DFT results

When CuAl7 (P4/mmm, no. 123) is calculated with PBEsol, the room-temperature resistivity is 4.6 uOhm cm.